First-principles data

Formula & Case & Theory & Remark & Result \\
\hline
the reaction SiCl2N(CH3)2* → SiClN(CH3)2* + Cl* on Si-terminated hexagonal MoSi2(10-11) & - & rev-vdW-DF2 & not checked against measurements & energy of reaction with all species adsorbed separately -0.63 eV \\
bare β-Si3N4(0001) & In atom (bonded to 3 N of the surface) of reacted InMe3 (split into In (on N) and 3 × CH3 (on Si)), coverage 0.67 per nm² & PBEsol ΔSCF on r2SCAN+rVV10 geometries & its lab check passed, but had no case like this; the surface is metastable, as it has a lower form; its calibration, in a metal, may not carry over; other products may be lower & In 3d5/2 XPS peak position on a binding-energy scale zeroed at the adsorbate-free surface's vacuum level and calibrated with one measured line 450.93 eV \\
amorphous InGaZnO4 of low density (5.24 g/cm³) & Ga atom (bonded to 4 O; 2.77 Å from the defect) at an O vacancy holding one H (charge -1; as H on metal; the missing O was bonded to 2 Ga and 1 Zn; nearest metals Ga at 1.8 Å, Zn at 2.0 Å, Ga at 2.8 Å, Zn at 3.1 Å and Zn at 3.6 Å) & LAK on r2SCAN geometries & such values missed their lab check; a learned potential made the glass; it may ionize in a larger cell; metals trap two of the electrons, and in HSE06 such forms are almost never as stable as charge +1 & nuclear quadrupole coupling constant C_Q of ⁷¹Ga 30.9 MHz \\
α-cristobalite SiO$_{2}$(101) slab carrying 4.9 NH$_{2}$ per nm² of surface & C atom (in C9H24HfN3; bonded to 3 H and N; one of 3 alike) of the adsorbed product of the step N-H* + Hf(NEtMe)4 → N-Hf(NEtMe)3* + HNEtMe, coverage 0.61 per nm² & PBEsol ΔSCF on r2SCAN+rVV10 geometries & not checked against measurements; one of several forms of this termination; the surface is metastable, as it has a lower form; the product may have lower forms & C 1s BE shift with respect to C attached to 3 H and one N in gas-phase tetrakis(ethylmethylamino)hafnium -0.97 eV \\